Calculated properties

Calculations on a neutral O vacancy (Vac_O) in quadruple perovskite YV4Cu3O12 (40-atom cell, from the pure elements) with BEEF-vdW (remark: doubtful: it includes the strain energy of another functional's geometry) yield an E_f of 3.84 eV.